| crystal | space group | case | functional | lowest of the three local vibrational mode energies of O (host atoms fixed) [meV] | energy quantum of the second-highest of the three localised oxygen vibrations with the host held fixed [meV] | vibrational quantum hν of O in a rigid host (stiffest of three modes) [meV] |
|---|---|---|---|---|---|---|
| tetragonal Ta₄N₅ | I4/m | oxygen trapped by the nitrogen vacancy, the lowest of the inequivalent N sites, O next to 5 Ta and 1 N | r²SCAN | 45 | 50 | 50 |
| orthorhombic MoN | Pnma | oxygen trapped by the nitrogen vacancy, O next to 6 Mo and 3 N | r²SCAN | 39 | 52 | 54 |